{"compound": "fluorinated α-Al2O3(1-102) bearing 8.2 terminal F and 8.2 bridging F per nm²", "system": "surface Al atom (bonded to 3 F, and to Cl of the adsorbate; 0.4 Å above the adsorbate-free surface's top heavy atom) beside reacted HfCl4 (split into Cl3Hf (on F) and Cl (on Al)), at a coverage of 0.82/nm²", "method": "HSE06 ΔSCF on r²SCAN+rVV10 geometries", "remark": "its lab check passed, but had no case like this; the surface is metastable, as it has a lower form; other products may be lower", "aluminum 2p3/2 core-electron binding energy shift (ΔCEBE) from the same level in the substrate [eV]": 0.51}